MACE-MPA-0+D3(BJ) (machine-learned potential) run on ScAgP₂Se₆ [P-31c, #163], two-dimensional (2D) nanosheet, 1-layer finished: cleavage energy = 0.39 J/m²
DFT-PBEsol run on Sn₂PtS₅Se, neutral Sn vacancy (V_Sn) (next to 5 S and 1 Se) in a sheet, 27-site supercell (remark: doubtful) finished: VBM depth below vacuum = 6.10 eV
N12 run on Y₂Pt₄Ge₃Si [P-4m2, #115] finished: near-Fermi-level density of states (DOS, window half-width ≈ 0.4 eV) = 0.486 states/eV per atom
DFT-r2SCAN run on RbNaSe [P4/nmm, #129], neutral native Se interstitial (Seᵢ), 24-site supercell finished: largest displacement of a host atom = 1.192 Å
PET-OMat-S (machine-learned potential) run on SrRu₂Ge₂ [I4/mmm, #139], (100) slab, slab thickness = 8.6 Å finished: surface formation energy = 1.50 J/m²
DFT-HSE06 run on Ir₂ZnGa [P4/mmm, #123], neutral Ga on the Zn site (Ga_Zn), 32-atom cell, μi = μi(pure element) (remark: doubtful: it includes the strain energy of another functional's geometry) finished: E_form = -0.90 eV
DFT-HSE06 run on ZrNiSi [P4/nmm, #129], (001) slab, slab thickness = 12.7 Å finished: computed bandgap energy = 0.00 eV
AM05 run on TiNbMoCo [F-43m, #216] finished: near-Fermi-level density of states (DOS, window half-width ≈ 0.4 eV) = 0.711 states/eV per atom
MGGAC run on CoNiCu2 [P-6m2] finished: near-Fermi-level density of states (DOS, window half-width ≈ 0.4 eV) = 0.690 states/eV per atom, spin polarization near the Fermi level = -48.57 %, highest spin moment of any atom = 1.960 μB
DFT-r2SCAN run on Ag2CuSnTe4 [I-42m] finished: near-Fermi-level density of states (DOS, window half-width ≈ 0.4 eV) = 0.448 states/eV per atom
DFT-HSE06 run on Ca₂RhIn₃ [P6₃/mmc, #194], neutral native In interstitial (Inᵢ), 36-atom cell, μi = μi(pure element) (remark: doubtful: it includes the strain energy of another functional's geometry) finished: E_form = 1.62 eV
DFT-r2SCAN run on Mg₄AgCu [I422, #97], (100) slab, slab thickness = 9.7 Å finished: E_vac − EF = 3.54 eV
MACE-MPA-0 (machine-learned potential) run on HfTi₃Mo₂C₄N₂ [C2, #5] finished: G_Hill = 155.2 GPa, VRH Young's modulus = 390.6 GPa, highest Γ-point phonon frequency of the simulation cell = 696.2 1/cm, polycrystalline Poisson's ratio ν (Hill average) = 0.259, polycrystalline longitudinal sound velocity = 7.815 km s⁻¹, polycrystalline transverse sound velocity = 4.459 km s⁻¹
r²SCAN+rVV10 run on Na₂BiSbTe₄ [P2/m, #10], Sb-site Si (Si_Sb), site fraction 1/4 finished: net μ_spin per cell = 1 μB, highest spin moment of any atom = 0.202 μB
DFT-r2SCAN run on Mg4N2HF [Imma] finished: volume per atom = 11.0 A^3/atom
PBEsol+U run on K2LiAg3V2O8 [P-4] (remark: doubtful) finished: direction-averaged hole mass mh (harmonic mean) = 1.816 m_0